At the r2SCAN+U shifted to the HSE06 gap level, sodium cobalt gallium oxide (Na$_{2}$CoGa$_{2}$O$_{6}$) (C2/m, monoclinic) shows a n$_{∞}$ of 2.06, an electronic part of the relative permittivity (ε$_{el}$) of 4.26, a real refractive index (589 nm) of 2.18, a long-wavelength refractive-index anisotropy of 0.275, a Δn(589 nm) of 0.354 and a ν$_{d}$ of 11. At the r2SCAN+rVV10 shifted to the HSE06 gap level, beryllium cadmium tin arsenide (BeCdSn$_{2}$As$_{4}$) (I-4, tetragonal) shows a n$_{∞}$ of 3.47, an electronic part of the relative permittivity (ε$_{el}$) of 12.1, a real refractive index (589 nm) of 4.18, a long-wavelength refractive-index anisotropy of 0.050, a Δn(589 nm) of 0.149 and a threshold energy for direct absorption of 1 per micrometer of 0.93 eV. According to r2SCAN+rVV10 shifted to the HSE06 gap, NH4Li(H2PO4)2 (P21/c) has a n$_{∞}$ of 1.52, an electronic part of the relative permittivity (ε$_{el}$) of 2.33, a real refractive index (589 nm) of 1.53, a long-wavelength refractive-index anisotropy of 0.026, a Δn(589 nm) of 0.026 and a ν$_{d}$ of 90. According to r2SCAN+U+rVV10 shifted to the HSE06 gap, potassium vanadium chloride (K$_{6}$V$_{3}$Cl$_{14}$) (P3, trigonal) has a n$_{∞}$ of 1.70, an electronic part of the relative permittivity (ε$_{el}$) of 2.88, a real refractive index (589 nm) of 1.70, a long-wavelength refractive-index anisotropy of 0.020, a Δn(589 nm) of 0.001 and a threshold energy for direct absorption of 1 per micrometer of 1.40 eV. At the r2SCAN+rVV10 shifted to the HSE06 gap level, sodium neptunium bromide (NaNpBr$_{4}$) (Imma, orthorhombic) shows a n$_{∞}$ of 1.79, an electronic part of the relative permittivity (ε$_{el}$) of 3.21, a real refractive index (589 nm) of 1.84, a long-wavelength refractive-index anisotropy of 0.097, a Δn(589 nm) of 0.133 and a ν$_{d}$ of 20. According to r2SCAN shifted to the HSE06 gap, Nd2O2S (P-3m1) has a n$_{∞}$ of 2.18, an electronic part of the relative permittivity (ε$_{el}$) of 4.76, a real refractive index (589 nm) of 2.24, a long-wavelength refractive-index anisotropy of 0.002, a Δn(589 nm) of 0.000 and a ν$_{d}$ of 27. According to r2SCAN shifted to the HSE06 gap, cesium copper hafnium sulfide (Cs$_{2}$Cu$_{2}$HfS$_{4}$) (C2/m, monoclinic) has a n$_{∞}$ of 2.51, an electronic part of the relative permittivity (ε$_{el}$) of 6.30, a real refractive index (589 nm) of 2.76, a long-wavelength refractive-index anisotropy of 0.360, a Δn(589 nm) of 0.583 and a threshold energy for direct absorption of 1 per micrometer of 1.87 eV. According to r2SCAN+rVV10 shifted to the HSE06 gap, C$_{17}$H$_{19}$ClN$_{2}$O$_{3}$ (C2, monoclinic) has a n$_{∞}$ of 1.82, an electronic part of the relative permittivity (ε$_{el}$) of 3.33, a real refractive index (589 nm) of 1.89, a long-wavelength refractive-index anisotropy of 0.519, a Δn(589 nm) of 0.628 and a ν$_{d}$ of 15. At the r2SCAN+rVV10 shifted to the HSE06 gap level, C$_{13}$H$_{16}$N$_{4}$O$_{2}$ (P-1, triclinic) shows a n$_{∞}$ of 1.78, an electronic part of the relative permittivity (ε$_{el}$) of 3.17, a real refractive index (589 nm) of 1.84, a long-wavelength refractive-index anisotropy of 0.400, a Δn(589 nm) of 0.452 and a ν$_{d}$ of 18. At the r2SCAN+rVV10 shifted to the HSE06 gap level, C$_{10}$H$_{8}$N$_{4}$I$_{4}$ (P-1, triclinic) shows a n$_{∞}$ of 2.18, an electronic part of the relative permittivity (ε$_{el}$) of 4.76, a real refractive index (589 nm) of 2.50, a long-wavelength refractive-index anisotropy of 1.086, a Δn(589 nm) of 1.627 and a threshold energy for direct absorption of 1 per micrometer of 1.99 eV. According to r2SCAN+rVV10 shifted to the HSE06 gap, CsK$_{2}$Sb$_{2}$Br$_{9}$ (P-3m1, trigonal) has a n$_{∞}$ of 2.19, an electronic part of the relative permittivity (ε$_{el}$) of 4.78, a real refractive index (589 nm) of 2.47, a long-wavelength refractive-index anisotropy of 0.022, a Δn(589 nm) of 0.046 and a threshold energy for direct absorption of 1 per micrometer of 2.33 eV. According to r2SCAN shifted to the HSE06 gap, GdCu(SeO$_{3}$)$_{2}$Cl (P-1, triclinic) has a n$_{∞}$ of 1.87, an electronic part of the relative permittivity (ε$_{el}$) of 3.51, a real refractive index (589 nm) of 1.91, a long-wavelength refractive-index anisotropy of 0.141, a Δn(589 nm) of 0.160 and a ν$_{d}$ of 33. At the r2SCAN+rVV10 shifted to the HSE06 gap level, Tl$_{3}$TaSe$_{3}$S (R3m, rhombohedral) shows a n$_{∞}$ of 2.73, an electronic part of the relative permittivity (ε$_{el}$) of 7.47, a real refractive index (589 nm) of 3.03, a long-wavelength refractive-index anisotropy of 0.014, a Δn(589 nm) of 0.015 and a threshold energy for direct absorption of 1 per micrometer of 2.84 eV. At the r2SCAN shifted to the HSE06 gap + SOC level, zinc beryllium telluride (ZnBe$_{3}$Te$_{4}$) (P-43m, cubic) shows a n$_{∞}$ of 2.63, an electronic part of the relative permittivity (ε$_{el}$) of 6.89, a real refractive index (589 nm) of 2.79, a threshold energy for direct absorption of 1 per micrometer of 3.31 eV, a calculated onset–gap separation (E$_{onset}$ − E$_{gap}$) of 0.89 eV and a threshold energy for direct absorption of 10 per micrometer of 4.03 eV. According to r2SCAN+rVV10 shifted to the HSE06 gap, Rb$_{2}$PdBr$_{3}$F (Amm2, orthorhombic) has a n$_{∞}$ of 1.81, an electronic part of the relative permittivity (ε$_{el}$) of 3.27, a real refractive index (589 nm) of 1.87, a long-wavelength refractive-index anisotropy of 0.291, a Δn(589 nm) of 0.362 and a threshold energy for direct absorption of 1 per micrometer of 3.24 eV. At the r2SCAN shifted to the HSE06 gap level, K$_{8}$Cr$_{4}$UO$_{18}$(NO$_{3}$)$_{2}$ (P-1, triclinic) shows a n$_{∞}$ of 1.78, an electronic part of the relative permittivity (ε$_{el}$) of 3.18, a real refractive index (589 nm) of 1.83, a long-wavelength refractive-index anisotropy of 0.064, a Δn(589 nm) of 0.067 and a ν$_{d}$ of 25. At the r2SCAN shifted to the HSE06 gap level, cesium calcium chromium hydride (CsCa$_{2}$Cr$_{2}$H$_{11}$) (I4/mmm, tetragonal) shows a n$_{∞}$ of 1.84, an electronic part of the relative permittivity (ε$_{el}$) of 3.37, a real refractive index (589 nm) of 1.88, a long-wavelength refractive-index anisotropy of 0.008, a Δn(589 nm) of 0.010 and a ν$_{d}$ of 27. At the r2SCAN shifted to the HSE06 gap level, strontium rhodium oxide (Sr$_{3}$Rh$_{2}$O$_{9}$) (R-3c, rhombohedral) shows a n$_{∞}$ of 2.71, an electronic part of the relative permittivity (ε$_{el}$) of 7.36, a real refractive index (589 nm) of 3.93, a long-wavelength refractive-index anisotropy of 0.013, a Δn(589 nm) of 0.236 and a threshold energy for direct absorption of 1 per micrometer of 2.10 eV. According to r2SCAN shifted to the HSE06 gap, monoclinic KH$_{2}$PO$_{4}$ (P2$_{1}$, monoclinic) has a n$_{∞}$ of 1.51, an electronic part of the relative permittivity (ε$_{el}$) of 2.27, a real refractive index (589 nm) of 1.52, a long-wavelength refractive-index anisotropy of 0.034, a Δn(589 nm) of 0.035 and a ν$_{d}$ of 87. In experiments on KH2PO4 (I-42d), the refractive index is 1.51 (at 546.1 nm), the electronic permittivity is 2.16 (single crystal, at 500 nm, along c, square of index near 500 nm, not long-wavelength limit) and the size of the birefringence is 0.042 (single crystal, at 532 nm). At the r2SCAN+rVV10 shifted to the HSE06 gap level, ReBrCl$_{3}$ (C2/m, monoclinic) shows a n$_{∞}$ of 2.40, an electronic part of the relative permittivity (ε$_{el}$) of 5.77, a real refractive index (589 nm) of 2.69, a long-wavelength refractive-index anisotropy of 0.419, a Δn(589 nm) of 0.664 and a threshold energy for direct absorption of 1 per micrometer of 2.45 eV. According to r2SCAN+U+rVV10 shifted to the HSE06 gap, cesium strontium iron bromide (Cs$_{2}$SrFeBr$_{6}$) (C2/m, monoclinic) has a n$_{∞}$ of 1.77, an electronic part of the relative permittivity (ε$_{el}$) of 3.15, a real refractive index (589 nm) of 1.81, a long-wavelength refractive-index anisotropy of 0.025, a Δn(589 nm) of 0.028 and a ν$_{d}$ of 31. According to r2SCAN+rVV10 shifted to the HSE06 gap, rubidium niobium sulfide (Rb$_{3}$NbS$_{4}$) (Pnma, orthorhombic) has a n$_{∞}$ of 2.05, an electronic part of the relative permittivity (ε$_{el}$) of 4.18, a real refractive index (589 nm) of 2.16, a long-wavelength refractive-index anisotropy of 0.024, a Δn(589 nm) of 0.029 and a ν$_{d}$ of 12. According to r2SCAN+rVV10 shifted to the HSE06 gap, ordered Rb$_{0.5}$K$_{1.5}$InCl$_{3}$ (C2/m, monoclinic) has a n$_{∞}$ of 1.77, an electronic part of the relative permittivity (ε$_{el}$) of 3.14, a real refractive index (589 nm) of 1.82, a long-wavelength refractive-index anisotropy of 0.005, a Δn(589 nm) of 0.003 and a ν$_{d}$ of 20. At the r2SCAN+rVV10 shifted to the HSE06 gap level, Sr(OH)Br·4H$_{2}$O (P-1, triclinic) shows a n$_{∞}$ of 1.59, an electronic part of the relative permittivity (ε$_{el}$) of 2.54, a real refractive index (589 nm) of 1.61, a long-wavelength refractive-index anisotropy of 0.017, a Δn(589 nm) of 0.019 and a ν$_{d}$ of 50. According to r2SCAN+rVV10 shifted to the HSE06 gap, tin technetium fluoride (SnTc$_{2}$F$_{8}$) (C2/m, monoclinic) has a n$_{∞}$ of 2.01, an electronic part of the relative permittivity (ε$_{el}$) of 4.04, a real refractive index (589 nm) of 2.10, a long-wavelength refractive-index anisotropy of 0.446, a Δn(589 nm) of 0.543 and a ν$_{d}$ of 14. According to r2SCAN shifted to the HSE06 gap, calcium beryllium boride (CaBeB$_{14}$) (Imma, orthorhombic) has a n$_{∞}$ of 2.94, an electronic part of the relative permittivity (ε$_{el}$) of 8.65, a real refractive index (589 nm) of 3.12, a long-wavelength refractive-index anisotropy of 0.059, a Δn(589 nm) of 0.074 and a threshold energy for direct absorption of 1 per micrometer of 2.77 eV. At the r2SCAN+rVV10 shifted to the HSE06 gap level, C10H8Cl2CuN2 (P-1) shows a n$_{∞}$ of 1.86, an electronic part of the relative permittivity (ε$_{el}$) of 3.47, a real refractive index (589 nm) of 1.92, a long-wavelength refractive-index anisotropy of 0.458, a Δn(589 nm) of 0.520 and a ν$_{d}$ of 20. According to r2SCAN shifted to the HSE06 gap, TaCoRuSn (F-43m) has a n$_{∞}$ of 4.47, an electronic part of the relative permittivity (ε$_{el}$) of 20.0, a real refractive index (589 nm) of 5.82, a threshold energy for direct absorption of 1 per micrometer of 1.80 eV, a calculated onset–gap separation (E$_{onset}$ − E$_{gap}$) of 0.93 eV and a threshold energy for direct absorption of 10 per micrometer of 1.91 eV. At the r2SCAN+rVV10 shifted to the HSE06 gap level, Sr$_{2}$PoBr$_{2}$ (P-3m1, trigonal) shows a n$_{∞}$ of 2.12, an electronic part of the relative permittivity (ε$_{el}$) of 4.48, a real refractive index (589 nm) of 2.23, a long-wavelength refractive-index anisotropy of 0.050, a Δn(589 nm) of 0.074 and a ν$_{d}$ of 13. According to r2SCAN shifted to the HSE06 gap, indium aluminum molybdenum oxide (InAlMoO$_{6}$) (P4$_{2}$nm, tetragonal) has a n$_{∞}$ of 2.33, an electronic part of the relative permittivity (ε$_{el}$) of 5.42, a real refractive index (589 nm) of 2.47, a long-wavelength refractive-index anisotropy of 0.006, a Δn(589 nm) of 0.027 and a threshold energy for direct absorption of 1 per micrometer of 3.18 eV. According to r2SCAN shifted to the HSE06 gap, Na$_{2}$UTeO$_{7}$ (Ama2, orthorhombic) has a n$_{∞}$ of 1.88, an electronic part of the relative permittivity (ε$_{el}$) of 3.52, a real refractive index (589 nm) of 1.92, a long-wavelength refractive-index anisotropy of 0.027, a Δn(589 nm) of 0.025 and a ν$_{d}$ of 28. At the r2SCAN shifted to the HSE06 gap + SOC level, cesium barium protactinium oxide (CsBaPaO$_{4}$) (I4mm, tetragonal) shows a n$_{∞}$ of 1.89, an electronic part of the relative permittivity (ε$_{el}$) of 3.56, a real refractive index (589 nm) of 1.92, a long-wavelength refractive-index anisotropy of 0.077, a Δn(589 nm) of 0.080 and a ν$_{d}$ of 42.